Computed values

| crystal | space group | case | theory | remark | result |
|---|---|---|---|---|---|
| tetragonal NaCsS | P4/nmm, #129 | free holes | HSE06 with spin–orbit coupling | - | peak thermoelectric power factor per relaxation time at 300 K for a thermopower magnitude of 100 μV/K or more 9.2 ×10¹⁰ W/(m K² s) |
| monoclinic Cu₂Ba₂S₃ | C2/m, #12 | free holes | r2SCAN with spin–orbit coupling | The undoped crystal's own electrons and holes change the coefficient by 10 μV/K or more up to 10¹⁸ per cm³ at 600 K and up to 10¹⁹ at 900 K, and the second set's often at heavier doping and lower temperature too. Those values, of which some even have their sign reversed, hang on the gap, and on giving electrons and holes the same relaxation time. r2SCAN usually makes a gap too narrow. HSE06 gives these bands a gap of 1.49 eV | peak thermoelectric power factor per relaxation time at 300 K for a thermopower magnitude of 100 μV/K or more 8.8 ×10¹⁰ W/(m K² s) |
| tetragonal In₂Sr₃O₆ | I4/mmm, #139 | free holes | HSE06 with spin–orbit coupling | - | (S²σ/τ)_max at T = 300 K 9.4 ×10¹⁰ W/(m K² s); (S²σ/τ)_max at T = 600 K 21 ×10¹⁰ W/(m K² s); (S²σ/τ)_max at T = 900 K 33 ×10¹⁰ W/(m K² s) |
| trigonal MgCu₂S₂ | P3̄m1, #164 | free holes | HSE06 with spin–orbit coupling | - | (S²σ/τ)_max at T = 300 K 12 ×10¹⁰ W/(m K² s); (S²σ/τ)_max at T = 600 K 32 ×10¹⁰ W/(m K² s); (S²σ/τ)_max at T = 900 K 66 ×10¹⁰ W/(m K² s) |